{"compound": "AlP", "space_group": "F-43m, #216", "system": "on the lattice of AlAs", "method": "r²SCAN", "mean electron effective mass [electron masses]": 0.34}